DFT results

Crystal	System	Theory	Remark	Result
diffusion of the pair of substitutional S and a vacancy on Si sites along the coincidence interface of tetragonal MoSi2(110) with N-terminated WC-type TaN(0001)	4:9 coincidence cell, rotation angle 0.1°, TaN strained by 2.8% and 2.5%	DFT (PBEsol)	the same calculation in r2SCAN missed its lab check; an idealized interface	segregation energy from the same defect in bulk MoSi2 (negative if bound) -1.19 eV
bare β-Ga2O3(010)	band of the antisymmetric Ga-N stretch of N bonded to two C and two Ga (mixed with the skeletal bend at N bonded to two C and two Ga; skeletal bend at Ga bonded to N and three O; one mode per cell) at the reacting site after the step SiMe3(NMe2) → SiMe3* + NMe2*, 1.4 nm² cell	DFT (PBEsol)	not checked against measurements; the product may have lower forms	infrared intensity (per cell, field normal to the surface) 3.2 km/mol